crystal & system & functional & remark & result \\
\hline
isolated GaN(110) slab of 16 cation planes built from the B1 (Fm-3m) phase & before adsorption & LDA on r2SCAN+rVV10 geometries & not checked against measurements; the film's outer layers changed phase & slab energy in excess of the bulk crystal divided by the total area of both surfaces 0.688 J/m2; energy referenced to the bulk hexagonal wurtzite (P63mc) crystal 940.0 meV per cation; magnitude of the vacuum-level offset between the two faces 0.00 eV \\
polar o-phase (Pca21) HfO$_{2}$ (001) film with 2 layers of metal ions and vacuum on both sides & polar axis along c, 2 H$_{2}$O adsorbed on each surface per 26 Å² cell & PBEsol on r2SCAN+rVV10 geometries & not checked against measurements; includes the effect of the field from its faces' net charge; it may have no barrier to the lower form; only metastable & surface excess energy per unit area relative to the parent crystal and gaseous H$_{2}$O at 0 K, averaged over both sides -0.134 J/m2; relative energy ΔE taking the bulk m-phase (P21/c) and isolated H$_{2}$O at 0 K as zero -49.4 meV per cation \\
polar o-phase (Pca21) Hf$_{0.5}$Zr$_{0.5}$O$_{2}$ (101) film with 8 layers of metal ions and vacuum on both sides & c-axis polarization, plane-by-plane Hf/Zr alternation, top and bottom each with 3 × (2 F in place of one O) per 37 Å² cell & one-shot HSE06 on r2SCAN+rVV10 orbitals and geometries & not checked against measurements; includes the effect of the field from its faces' net charge; it may have no barrier to the lower form; only metastable & excess energy normalised to surface area, averaged over both sides, taking the crystal and free HF and H$_{2}$O at 0 K as zero -0.858 J/m2; total energy referenced to the monoclinic (P21/c) bulk crystal and isolated HF and H$_{2}$O at T = 0 K -180.4 meV per cation \\
a free-standing (011) film of 8 cation layers cut from polar orthorhombic (Pca21) ZrO2 & polar axis c, at -3% biaxial strain, bare & PBEsol on r2SCAN+rVV10 geometries & not checked against measurements; includes the effect of the field from its faces' net charge; it may have no barrier to the lower form; only metastable & surface excess energy per unit area, averaged over both sides and referenced to the equally strained crystal 1.915 J/m2; E − E$_{bulk}$(monoclinic P21/c, unstrained) 640.4 meV per cation \\